DFT results

With r2SCAN, we obtain for an O atom (bonded to 1 In and 3 Zn; 3.32 Å from the defect) at an O vacancy (charge 0; the missing O was bonded to 1 In, 1 Ga and 2 Zn; nearest metals Ga at 1.5 Å, In at 1.9 Å, Zn at 2.2 Å, Zn at 2.5 Å and In at 3.5 Å) in amorphous InGaZnO4 cooled from the melt at 270 K/ps (remark: such values missed their lab check; a learned potential made the glass) a quadrupole coupling C_Q of ¹⁷O of 2.80 MHz and a field-gradient asymmetry η of 0.44.